Simulation summary

We ran DD-r2SCANH on ordered Ca0.25Sr0.75S (#123) and found that its calculated E_g is 4.3 eV.
We ran EV93 on SnSi (F-43m) and found that its calculated E_g is 0.9 eV.
We ran HSE on KSe (P63/mmc) and found that its calculated E_g is 1.9 eV.
We ran SCAN+rVV10 on YAuC2 (Amm2) and found that its calculated E_g is 0.0 eV.